DFT results

NbCo4Ag (F-43m), neutral Ag vacancy, 24-atom cell, from the pure elements by HSE06 (remark: doubtful: it includes the strain energy of another functional's geometry) → defect formation enthalpy ΔH_f 1.48 eV
Ti3Al3Si2C4 (P-3m1, #164), neutral Al antisite on the Si site (Al_Si), 48-atom supercell, referenced to the pure elements by WC (remark: doubtful: it includes the strain energy of another functional's geometry) → defect formation enthalpy ΔH_f 0.36 eV
MgGeP2 (P-4m2), neutral P vacancy, 32-atom cell, from the pure elements by optB88-vdW (remark: doubtful: it includes the strain energy of another functional's geometry) → defect formation enthalpy ΔH_f 1.24 eV
Ca6LaTe8 (I4/mmm, #139), neutral missing Te atom (v_Te) (6-fold site), 30-atom supercell, referenced to the pure elements by HSE06 (remark: doubtful: it includes the strain energy of another functional's geometry) → defect formation enthalpy ΔH_f 1.12 eV